Computed values

compound  space group  case  functional  remark  formation enthalpy [eV]
Pt4SiGe  Cmmm  neutral Ge vacancy, 24-atom cell, from the pure elements  GGA-PBE  -  2.05
ordered MoS₁.₅Se₀.₅  P3m1, trigonal  neutral antisite S on the Mo sublattice (next to 6 S), 24-atom cell, from the pure elements  SevenNet-l3i5+D3(BJ) (machine-learned potential)  -  5.57
GeRuS  Pmn2₁, orthorhombic  neutral S self-interstitial, 24-atom cell, from the pure elements  MACE-MPA-0 (machine-learned potential)  doubtful  1.40
intermetallic PdAu₃  I4/mmm, tetragonal  neutral Au vacancy defect (site 1 of 2), 32-atom cell, Au-rich  r²SCAN  doubtful: it includes the strain energy of another functional's geometry  0.70